Simulation summary

1. a-HfO2 (6.7 OH/nm²), C atom (in C6H18HfN3; bonded to 3 H and N; one of 6 alike) of the adsorbed product of the step O-H* + Hf(NMe2)4 → O-Hf(NMe2)3* + HNMe2, coverage = 0.84/nm2: HSE06 ΔSCF on r2SCAN+rVV10 geometries (remark: its lab check passed, but had no case like this; one small patch, and a learned potential made the glass; the product may have lower forms) C 1s core ionization energy (relative to the vacuum level of the surface with no adsorbate, calibrated using one experimental peak) 290.23 eV